According to r2SCAN with spin-orbit coupling, SbO(PO4) in C2/c has a spin splitting at the top of the valence band with the r2SCAN meta-GGA of 0.000 meV, a r2SCAN Rashba coefficient α$_R$ at the valence band maximum of 0.00 eV Å, a CBM spin splitting (r2SCAN) of 0.000 meV, a Rashba parameter at the conduction band minimum (r2SCAN) of 0.00 eV Å and a valley splitting energy at the top of the valence band with the r2SCAN meta-GGA of 0.000 meV.
Measurements on BiRhTe (pyrite type) find a density of 10.61 g/cm³ (298 K, X-ray density). According to r2SCAN+rVV10, BiRhTe in #198 has a density of 10.45 g cm⁻³, an energy relative to competing phases of -80 meV atom⁻¹ and an E$_{coh}$ of 4.06 eV/atom.